Calculated properties

| Crystal | Symmetry | Case | Method | Remark | Result |
|---|---|---|---|---|---|
| BeLiP | R3m, no. 160 | - | DFT-r2SCAN | - | magnetization M 0.00 μB per atom |
| Be$_3$P$_2$Se$_2$ | I4$_1$/amd, no. 141 | (118) slab | r2SCAN+rVV10 | may be polar | surface energy γ 1.05 J m-2 |
| hafnium technetium boride Hf2TcB2 | P4/mbm | (301) face | DFT-r2SCAN | - | surface energy γ 3.23 J m-2 |
| SnPbAg$_6$Ge$_6$Si$_2$P$_{12}$ | Cm, no. 8 | gap: HSE06, wavelength: 365, period: 100, width: 30, height: 120 | Meep, on r2SCAN with the gap of HSE06 | - | wire grid polarizer contrast ratio at 365 nm 45.7 dB; wire-grid transmission for the passed polarisation at 365 nm 65 % |
| Bi$_2$AlSr$_2$LiH$_2$ | P$\bar{4}$m2, no. 115 | (102) slab | DFT-r2SCAN | may be polar | surface energy γ 0.48 J m-2 |
| Ru3PtSb10Te2 | P1 | temperature: 300, grain: 50 | Boltzmann equation in PET-MAD, on a structure that the potential relaxed and DFT didn't | - | κ$_C$/(κ$_P$ + κ$_C$) at 300 K (phonon BTE, ML potential) 0.92 %; 4ph share of the total scattering rate of heat-carrying phonons at 300 K (phonon BTE with an ML potential) 3.1 %; Λ at κ$_{cum}$/κ$_L$ = 0.5 (MLP-based phonon BTE, 300 K) 176.3 nm; a-axis lattice thermal conductivity at 300 K (BTE, machine-learned potential) 8.80 W/mK; b-axis lattice thermal conductivity at 300 K (machine-learned interatomic potential, phonon BTE) 8.77 W/mK; lattice contribution to the c-axis thermal conductivity at 300 K from Boltzmann transport theory with a machine learning potential (MLP) 8.91 W/mK |
| Ti$_3$N | R$\bar{3}$c, no. 167 | (01$\bar{1}$2) slab | DFT-r2SCAN | - | workfunction 3.88 eV |
| HgNa$_2$GeS$_4$ | I$\bar{4}$2m, no. 121 | - | DFT-r2SCAN | - | ΔH$_f$ -0.76 eV atom⁻¹ |
| AuKS | Cmcm, no. 63 | - | the Bethe-Salpeter equation (on r2SCAN's bands) | - | lowest singlet exciton binding energy from the Bethe–Salpeter equation 0.470 eV; energy separation from S$_1$ to the first bright excitonic state 241 meV; splitting between the lowest singlet and the first non-dark singlet 0.000 meV; ΔE$_{ST}$ 25.8 meV |
| tusionite (MnSnB$_2$O$_6$) | - | temperature: 300 | Boltzmann equation in r2SCAN+U | without scattering by spins | directionally averaged κ$_L$ at 300 K (BTE, r2SCAN+U) 11.03 W/mK; lowest directional κ$_L$ at 300 K (r²SCAN+U) 8.10 W/mK; ratio of maximum to minimum directional lattice thermal conductivity at 300 K from the Boltzmann transport equation with r2SCAN+U 1.54 |
| zinc blende SnSi | - | carriers: both | full matrix elements in PBEsol, on HSE06's bands | - | mobility of electrons from a full-matrix-element calculation 820 cm2/V·s; hole mobility μ$_h$ (full matrix elements) 1700 cm2/V·s |
| KCa3N12 | P6/mmm | - | DFT-PBEsol | - | magnetization M 0.00 μB per atom |